First-principles data

We ran optPBE-vdW on the (0 0 1) monoclinic Mn3Co2 surface (C2/c) (d_slab = 8.7 Å) (remark: doubtful) and found that its calculated E_g is 0.00 eV.
We ran DFT-PBEsol on tetragonal Zr2WGe2 (P4/mbm) and found that its calculated E_g is 0.00 eV.
When triclinic ordered In0.5Ga0.5Al5N5As (P1) is calculated with TM, the calculated E_g is 0.00 eV.
When monoclinic Y2OsNiGe4 (Pm) is calculated with HSEsol, the calculated E_g is 0.00 eV.
We ran MS-PBEl on the (001) surface of KAlS2 (C2/c) (7.6 Å film) and found that its calculated E_g is 3.60 eV.
When the (1 1 0) tetragonal Y8Al surface (I4/mmm) (d_slab = 7.4 Å) is calculated with DFT-r2SCAN, the calculated E_g is 0.00 eV.
When orthorhombic Mg2RhCoSb2 (Ibam) is calculated with DFT-HSE06, the calculated E_g is 0.00 eV.
When the (0 1 0) orthorhombic Ag2SiSe3 surface (Cmc21) (d_slab = 10.8 Å) is calculated with DFT (LDA), the calculated E_g is 0.98 eV.
When monoclinic CdCu2O3 (P2/m) is calculated with HSE03, the calculated E_g is 0.00 eV.
We ran rev-vdW-DF2 on a (0001)-oriented slab of Ir2In3 (approx. thickness 11 Å, Cd instead of the outermost In) and found that its calculated E_g is 0.00 eV.
When the (1 0 0) tetragonal MgPtIn surface (I4mm) (d_slab = 12.1 Å) is calculated with r2SCAN+SOC, the calculated E_g is 0.00 eV.
When Li2CuTaTe4 (P-42m) is calculated with DFT-HSE06, the calculated E_g is 2.11 eV.